First-principles data

Formula & Symmetry & System & Method & Remark & Result \\
\hline
Ni2 Sn1 Y2 & No. 71 & - & DFT-r2SCAN & - & superconducting gap 0.039 meV; London penetration depth 64 nm; coherence length 1500 nm; Sommerfeld coefficient with phonon enhancement 11 mJ/(K² mol of formula units); states of both spins at Fermi level 0.64 per eV per atom; plasma energy 3.6 eV \\
O4 P1 Tb1 & No. 141 & - & DFT-r2SCAN & 4f levels left out & computed least direct gap 6.83 eV \\
Cu1 Na1 S3 Zr1 & No. 63 & - & r2SCAN+SOC & The undoped crystal's own electrons and holes change the coefficient by 10 μV/K or more up to 10¹⁸ per cm³ at 600 K and up to 10¹⁹ at 900 K, and the second set's often at heavier doping and lower temperature too. Those values hang on the gap, and on giving electrons and holes the same relaxation time. r2SCAN usually makes a gap too narrow. HSE06 gives these bands a gap of 1.40 eV & undoped carriers of each sign (600 K) 8.6e+16 per cm³; undoped carriers of each sign (900 K) 2e+18 per cm³ \\
Rb6HgSe4 & P63mc & - & r2SCAN and r2SCAN+rVV10 & - & refractive indices for light polarised (across c) 1.964; refractive indices for light polarised (along c) 1.987 \\
O3 Pd1 Se1 & No. 11 & conduction electrons & r2SCAN+SOC & The undoped crystal's own electrons and holes change the coefficient by 10 μV/K or more up to 10¹⁸ per cm³ at 900 K, and the second set's often at heavier doping and lower temperature too. Those values hang on the gap, and on giving electrons and holes the same relaxation time. r2SCAN usually makes a gap too narrow. HSE06 gives these bands a gap of 2.80 eV & Seebeck coefficient at 600 K (doping 1e+18 per cm³) -759 μV/K; Seebeck coefficient at 600 K (doping 1e+19 per cm³) -561 μV/K; Seebeck coefficient at 600 K (doping 1e+20 per cm³) -365 μV/K; Seebeck coefficient at 600 K (doping 1e+21 per cm³) -181 μV/K \\
Ga1 O9 V3 & No. 15 & conduction electrons & r2SCAN+SOC & - & Seebeck coefficient at 300 K (doping 1e+18 per cm³) -684 μV/K; Seebeck coefficient at 300 K (doping 1e+19 per cm³) -486 μV/K; Seebeck coefficient at 300 K (doping 1e+20 per cm³) -290 μV/K; Seebeck coefficient at 300 K (doping 1e+21 per cm³) -105 μV/K \\
Ca1 Fe2 O14 P4 & No. 2 & - & r2SCAN+U & - & mean on site force constant (Ca) 77 N/m; mean on site force constant (Fe) 274 N/m; mean on site force constant (P) 1011 N/m; mean on site force constant (O) 367 N/m \\
Cd2 Cl1 P3 & No. 15 & temp. 600 K & DFT-r2SCAN & - & lattice thermal conductivity within one 100 nm grain (a) 0.80 W/(m K); lattice thermal conductivity within one 100 nm grain (b) 0.59 W/(m K); lattice thermal conductivity within one 100 nm grain (c) 0.92 W/(m K) \\
Ag2 F5 & No. 12 & - & DFT-r2SCAN & - & isochoric specific heat at 298 K 0.488 J/(g K) \\
SrCaF4 & I41/amd & - & DFT-r2SCAN & - & rms displacement along one axis at 0 K (Sr) 0.039 Å; rms displacement along one axis at 0 K (Ca) 0.048 Å; rms displacement along one axis at 0 K (F) 0.062 Å \\
As1 Bi1 Ca4 O1 & No. 107 & temp. 300 K & DFT-r2SCAN & - & lattice thermal conductivity within one 100 nm grain (a) 2.4 W/(m K); lattice thermal conductivity within one 100 nm grain (b) 2.4 W/(m K); lattice thermal conductivity within one 100 nm grain (c) 1.3 W/(m K) \\
Ag1 Mg1 Zn4 & No. 216 & - & DFT-r2SCAN & - & electron phonon coupling lambda 0.37; three lowest branches share of lambda 26 %; superconducting temperature 0.12 K; superconducting temperature anisotropic 0.13 K; superconducting temperature by McMillan's formula 0.14 K; superconducting temperature by Allen and Dynes formula 0.14 K \\